Calculated properties

## Zn(H2PO2)2 (space group Pmma)
r2SCAN+rVV10 results
magnetic moment per atom: 0.00 μB per atom

## ZrPt5Ga2 (space group I4/mmm)
r²SCAN results
magnetic moment per atom: 0.00 μB per atom

## Pt$_{2}$SnBi (space group P$\bar{6}$m2, No. 187)
GGA-PBEsol results
magnetic moment per atom: 0.00 μB per atom

## MgTeO$_{4}$ (space group Pnc2, No. 30)
r2SCAN+rVV10 results
magnetic moment per atom: 0.00 μB per atom

## BaH2 (space group P63/mmc)
r²SCAN results
magnetic moment per atom: 0.00 μB per atom

## YSc$_{4}$CO$_{4}$ (space group I4/m, No. 87)
r²SCAN results
magnetic moment per atom: 0.00 μB per atom

## TlGaO2 (space group R32)
r2SCAN+rVV10 results
magnetic moment per atom: 0.00 μB per atom

## SrCdClF$_{3}$ (space group P4/nmm, No. 129)
r2SCAN+rVV10 results
magnetic moment per atom: 0.00 μB per atom

## KNiRu$_{2}$As$_{3}$ (space group Immm, No. 71)
r2SCAN+rVV10 results
magnetic moment per atom: 0.00 μB per atom

## CsIrSn (space group P4/nmm)
GGA-PBE results
magnetic moment per atom: 0.00 μB per atom

## Ti2C (space group Fd-3m)
r²SCAN results
magnetic moment per atom: 0.00 μB per atom

## HoSe3 (space group Cmcm)
vdW-DF-cx results
remark: 4f moments left out
magnetic moment per atom: 0.00 μB per atom

## InOCl (space group Pmmn, No. 59)
r²SCAN results
magnetic moment per atom: 0.00 μB per atom

## Ni$_{2}$NbSe$_{6}$ (space group P$\bar{3}$m1, No. 164)
r2SCAN+rVV10 results
remark: the magnetic order is undecided
magnetic moment per atom: 0.05 μB per atom

## TlSmSe$_{2}$ (space group R$\bar{3}$m, No. 166)
r2SCAN+rVV10 results
remark: 4f moments left out
magnetic moment per atom: 0.00 μB per atom

## Rh$_{3}$Te$_{8}$ (space group R$\bar{3}$, No. 148)
r²SCAN results
magnetic moment per atom: 0.00 μB per atom

## CoSbS (space group P2$_{1}$/c, No. 14)
r2SCAN+rVV10 results
magnetic moment per atom: 0.00 μB per atom

## Ca$_{3}$H$_{2}$CO$_{4}$ (space group C2, No. 5)
r²SCAN results
magnetic moment per atom: 0.00 μB per atom

## Nd$_{2}$ZnTiO$_{6}$ (space group P2$_{1}$/c, No. 14)
r²SCAN results
remark: 4f moments left out
magnetic moment per atom: 0.00 μB per atom

## fluorite CaF$_{2}$
r2SCAN+rVV10 results
magnetic moment per atom: 0.00 μB per atom

## cubic Laves phase NaAu$_{2}$
r²SCAN results
magnetic moment per atom: 0.00 μB per atom

## Li$_{3}$ZnInS$_{4}$ (space group Pc, No. 7)
r²SCAN results
magnetic moment per atom: 0.00 μB per atom

## RbPbBiF$_{6}$ (space group Cmcm, No. 63)
r²SCAN results
magnetic moment per atom: 0.00 μB per atom

## Ni$_{13}$Sn$_{3}$Te$_{2}$ (space group I4/mmm, No. 139)
r²SCAN results
magnetic moment per atom: 0.00 μB per atom

## K2NiF4-type Sr$_{2}$FeO$_{4}$
r²SCAN results
remark: the magnetic order is undecided
magnetic moment per atom: 0.54 μB per atom

## Zr$_{2}$Br$_{6}$Cl (space group C2/m, No. 12)
vdW-DF-cx results
magnetic moment per atom: 0.00 μB per atom

## YMg$_{2}$Si$_{2}$ (space group P4/mmm, No. 123)
DFT-LDA results
magnetic moment per atom: 0.00 μB per atom

## K$_{2}$Na$_{2}$WO$_{5}$ (space group C2/c, No. 15)
r²SCAN results
magnetic moment per atom: 0.00 μB per atom

## ScZrPo$_{2}$Te$_{2}$ (space group P2/m, No. 10)
r2SCAN+rVV10 results
magnetic moment per atom: 0.00 μB per atom

## TlSbO2 (space group P21/m)
r2SCAN+rVV10 results
magnetic moment per atom: 0.00 μB per atom

## TlCuSc$_{2}$Se$_{4}$ (space group R3m, No. 160)
r2SCANh results
magnetic moment per atom: 0.00 μB per atom

## SmBe$_{2}$Si$_{2}$ (space group I4/mmm, No. 139)
r²SCAN results
remark: 4f moments left out
magnetic moment per atom: 0.00 μB per atom